Computed values

Q: What does HISS give for Pd_Zn in wurtzite ZnO (space group P6_3mc, no. 186) (total magnetic moment 3 μB for q = +1 and 2 μB for q = 0) (remark: this method missed its lab check)?
A: The (+/0) CTL above the VBM is 1.37 eV and the (+/0) CTL below the CBM is 2.09 eV.

Task: estimate the DFT-HSE06 result for Si dangling bond with two Si and one O back bonds near the interface of Si(001) with a ZrO2/SiO2 stack (depth 0.6 Å in the Si, upper (001) face against SiO2, interface 1) (remark: one site in one model; this method failed its lab check).
Answer: ε_vert(+1→0) − EV(Si) 0.82 eV, E_rel (q: +1 → 0, after the vertical transition) 0.40 eV, ε_vert(0→+1) − EV(Si) -0.06 eV, E_rel (q: 0 → +1, after the vertical transition) 0.47 eV and ΔQ (+1/0) 2.8 amu^½ Å

Q: What does optB88-vdW on rev-vdW-DF2 geometries give for an ordered monolayer of the phosphonic acid C10H6F17O3P (R-PO(OH)2 → RPO3* + H2, R = 1H,1H,2H,2H-perfluorodecyl) on clean Cu(111) (1-molecule cell, 3.04 molecules/nm²) (remark: not checked against measurements)?
A: The per-molecule reaction energy ΔEr (from the uncoated surface and gaseous reactant, ΔEr < 0 favorable) is -1.82 eV.

Q: What does r2SCAN + defect scattering theory give for Ge_Si in NiSi2 (space group Fm-3m, no. 225) (remark: not checked against measurements; the real crystal may never be dilute in its defects; may not be converged with the cell's size)?
A: The Δρ0/c in the dilute limit is 1.05 μΩ cm per at.%.

Q: What does r2SCAN+rVV10 with PBEsol's Born charges and ε∞ give for aluminum-doped TiO2 anatase with interstitial hydrogen (1 Al in place of Ti and 1 H_int in 8 formula units) (lowest-energy arrangement identified, zero stress, space group P1, ideal anatase setting with a ≤ b, monodomain, clamped (constant-strain) response at 0 K) (remark: this method missed its lab check)?
A: The dielectric constant along b between fields of ±1 MV/cm is 50.0, the electric-field-induced polarisation at 1 MV/cm along the stiffer of +b and −b is 4.33 μC cm⁻², the energy storage density at 1 MV/cm along b, in the stiffer direction is 2.15 J/cm³, the ΔPb from 0 to 1 MV/cm (E ∥ b, softer sense) is 4.34 μC cm⁻² and the Wst (1 MV/cm, E ∥ b, softer sense) is 2.16 J/cm³.

Q: What does HSE06 on r2SCAN geometries give for an O atom (bonded to 1 Ga and 2 Zn at 1.81 to 1.95 Å) in low-density non-crystalline InGaZnO4 (mass density 5.53 g/cm³) (melt-quench model no. 7, without defects) (remark: such values missed their lab check; a learned potential made the glass)?
A: The nuclear quadrupole coupling constant C_Q of ¹⁷O is 3.58 MHz.

Task: estimate the rev-vdW-DF2//r2SCAN+rVV10 result for SiH2(NHtBu)2 adsorbed on β-Si3N4(0001) with 6.0 NH2 and 6.0 NH per nm² (0.67 intact molecules per nm²) (remark: not checked against measurements).
Answer: adsorption energy E_ads (negative = exothermic) -0.62 eV

Task: estimate the DFT-r2SCAN result for Cl at the coincidence interface of Rh(111) with bcc Ta(110) (substituting on the most compressed Rh site, one solute atom per 0.75 nm², matched at 6:5 surface cells, rotated by 19.5°, Ta strained by -0.4% and -2.4%) (remark: not checked against measurements; an idealized interface, with no sites tried inside the Ta).
Answer: segregation energy ΔE_seg from a bulk Rh substitutional site (negative if bound) -0.49 eV